Computed values

Calculations on Y2InN3 (P-3m1) (at 15 GPa) with DFT (r2SCAN) yield a cell volume per atom of 12.9 Å³ per atom.
Calculations on SnSiGe2 (P3m1) (-2.4% uniaxial strain along [11-20]) with DFT-PBE yield a wavenumber of the lowest-lying optical phonon at the Brillouin zone centre (negative if imaginary) of 40.55 cm-1.
Calculations on Cs6OBr4 (R-3c) (biaxially strained by -0.8% in the (0001) plane) with DFT-PBE yield a perpendicular strain ε⊥ along the (0001) normal of 0.411 %.
With DFT-PBE, we obtain for CsNbO3 (R3m) a mass per unit volume of 5.702 g/cm^3, an average nearest-neighbor distance of 2.075 Å, a unit-cell edge length a of 6.065 Å, a unit-cell parameter c of 7.509 Å and a minimum Nb–neighbor distance d_min of 1.853 Å.
With r2SCAN+D3(BJ), we obtain for Sn3S5Se (P3m1) (biaxially strained by -2.25% in the (0001) plane, cell otherwise fixed) a calculated lowest direct band-gap energy E_dir of 1.520 eV.
With MACE-MPA-0 (machine-learned potential), we obtain for Sr2TiNbO6 (P4/mmm) a wavenumber of the lowest-lying optical phonon at the Brillouin zone centre (negative if imaginary) of -71.07 cm-1.
With DFT (r2SCAN), we obtain for CaCuGeSe3 (P-6) (remark: without LO-TO splitting) a maximum zone-center phonon frequency (no LO-TO splitting) of 270 cm-1.
With DFT-PBEsol, we obtain for Zr3Al3C5 (P6_3/mmc) (biaxially strained by -1.2% in the (11-20) plane) a calculated energy band gap of 0.00 eV. In the lab, unstrained Zr3Al3C5 (P63/mmc) shows a band gap of 0 eV (metallic, no gap).
Calculations on Sn3GeO8 (C2/m) (biaxially strained by +3% in the (001) plane) with DFT-PBEsol yield a CBM effective mass of 0.16 mₑ.
Calculations on Cu6STe5 (Pmm2) with DFT (LDA) (remark: doubtful: it includes the strain energy of another functional's geometry) yield a formation enthalpy of -0.06 eV atom⁻¹.
With DFT-PBE, we obtain for Hg2Zn2SeTe3 (Pm) (+2% biaxial strain in the (001) plane, other dimensions held) an average nearest-neighbor distance of 2.694 Å, a smallest first-neighbour distance of zinc of 2.498 Å and a longest Zn–neighbour distance in the first coordination sphere of 2.777 Å.
Calculations on Tl3AsS3 (R3m) (+2.25% shear strain between [0001] and [11-20]) with DFT-PBEsol yield an average nearest-neighbor distance of 2.584 Å, a smallest first-neighbour distance of sulfur of 2.270 Å and a longest S–neighbour distance in the first coordination sphere of 2.270 Å.